According to r2SCAN meta-GGA, ScAlSi2 [I-4m2] has an absorptive part ε_2 of the interband dielectric function averaged from 800 to 2500 nm of 43.
At the r2SCAN+rVV10 shifted to the HSE06 gap level, Cs2KAlCl6 [Fm-3m] shows a direct absorption edge (α = 10 μm⁻¹) of 7.50 eV, an optical absorption coefficient for vertical transitions at a wavelength of 589 nm of 0.00 per μm and an ideal solar conversion efficiency of a 0.5 micron thick PV cell without phonon-assisted absorption of 0.0 %.
At the r2SCAN meta-GGA level, Mg2InAlF8 [C2/m] shows a magnitude of the In quadrupole coupling constant of 98.5 MHz, a highest In NQR frequency of 16.4 MHz, an electric field gradient V_zz at Al of -1.51 ×10²¹ V/m², an EFG asymmetry parameter η at the Al site of 0.29, a magnitude of the Al quadrupole coupling constant of 5.36 MHz and a highest Al NQR frequency of 1.58 MHz.
At the r2SCAN+rVV10 level, AgSr2P [No. 63] shows a ΔH_f of -0.74 eV per atom.
At the r2SCAN meta-GGA level, GaRh5Mg4 [No. 123] shows an ε_2^inter(3 eV) of 9.2 and an ε_2^inter(5 eV) of 6.0.
According to r2SCAN meta-GGA, In6Ba4O13 [No. 45] has an average Bader volume of Ba of 23.4 Å^3, an average Bader volume of In of 13.1 Å^3 and an average Bader volume of O of 14.7 Å^3.
According to r2SCAN meta-GGA, InBa2O4 [No. 139] has an unscreened Drude plasma frequency ħω_p of 1.56 eV, a minimum unscreened plasma energy over polarizations of 0.88 eV, an energy of the lowest-lying plasmon of 1.65 eV, an optical transparency window width ΔE above the plasmon of 0.00 eV, a Q_LSP (−ε′/ε″) at 633 nm of 0.35 and a solar absorptance α_s (opaque) of 74 %.
At the r2SCAN meta-GGA level, SrSiO3 [No. 2] shows an effective mass of holes at 37° to the a-axis of 1.2 m_e and a hole effective mass at 39° from the normal to the ac plane of 22 m_e.
According to r2SCAN meta-GGA, Rh3Ru3Ta2 [No. 47] has an average Bader volume of Ta of 12.1 Å^3, an average Bader volume of Ru of 15.2 Å^3 and an average Bader volume of Rh of 15.3 Å^3.
According to r2SCAN+rVV10, CoLaCa [No. 12] has a maximum integrated spin magnetization within an atomic sphere of 1.47 μB.
At the r2SCAN meta-GGA level, Mg4AuSn [R-3m] shows a minimum magnesium–gold bond distance d_min of 2.74 Å and a minimum magnesium–tin bond distance d_min of 2.89 Å.
According to r2SCAN meta-GGA, AuAgScY [No. 99] has a shear modulus of 32.9 GPa, a Young's modulus of elasticity of 88.0 GPa, a Poisson's ratio of 0.34, a mass per unit volume of 8.48 g/cm³, an inverse volume compressibility of 90.6 GPa and a Ranganathan–Ostoja-Starzewski anisotropy index of 0.15.